DFT results

Compound	Space group	Functional	Elastic shear modulus [GPa]	Tensile modulus [GPa]	measured
Mn2MoN3	Cm	r2SCAN	45	121	-
alpha-Ti3SiC2	-	r2SCAN	148	354	shear modulus 133 GPa (approximate), Young's modulus 310 GPa (ceramic)
scheelite-type ZrSiO4	-	r2SCAN	115	298	ZrSiO4 (phase not stated): shear modulus 109 GPa (isotropic average); ZrSiO4 (zircon, I41/amd): Young's modulus 195 GPa (298 K)
C39 Ti24 W32	R3m	r2SCAN	146.8	379	-
Bi2 Cu3 O6	R-3m	r²SCAN+U+rVV10	19	55	-
Ga1 Mn2	P63/mmc	r2SCAN	53	130	-
As5 Cd2 Th7	Cmmm	r2SCAN	36	96	-
Mn2RuSn	I-4m2	r2SCAN	71	181	-
Fe2 Si1 V5	Pn-3m	r2SCAN	103	245	-
Rh2 S3 Si3	R-3	r2SCAN	81	202	-
Fe1 Pt1 Si2	P21/m	r2SCAN	103	261	-
Fe3TiO6	C2/m	r²SCAN+U	70	177	-